First-principles data

According to r²SCAN, the (31-1) facet of TaZr3Hf2C3N3 (P2/m) has a surface energy σ of 1.72 J m-2.
At the r²SCAN+rVV10 level, the (213) facet of tetragonal AuCsI3 perovskite shows a surface energy σ of 0.23 J m-2.
At the r²SCAN level, the (010) surface of Co2WN3 (Cmc21) shows a surface energy σ of 1.22 J m-2.
According to r²SCAN, the (11-20) facet of ordered TaGe1.5Si0.5 (P3_112) has a surface energy σ of 1.68 J m-2.
According to r²SCAN, the (01-11) surface of Sr2CdS3 (P-3m1) has a surface energy σ of 0.57 J m-2.
At the r²SCAN+U+rVV10 level, the (0001) facet of AlMn3I7 (R-3) shows a surface energy σ of 0.08 J m-2.
At the r²SCAN+rVV10 level, the (100) facet of BiLa4As3 (I4/mmm) shows a surface energy σ of 0.69 J m-2.
At the r²SCAN level, the (01-15) facet of Zr2NaO2 (R-3m) shows a surface energy σ of 0.82 J m-2.
At the r²SCAN level, the (20-21) facet of silver monofluoride (P6_3/mmc) shows a surface energy σ of 0.45 J m-2.
At the r²SCAN level, the (001) facet of magnesium sulphide (P4/m) (remark: may be polar) shows a surface energy σ of 0.72 J m-2.
At the r²SCAN level, the (100) facet of half-Heusler IrTaGe (remark: may be polar) shows a surface energy σ of 2.83 J m-2.
At the r²SCAN level, the (100) facet of CaSi2Se5 (Cmce) shows a surface energy σ of 0.18 J m-2.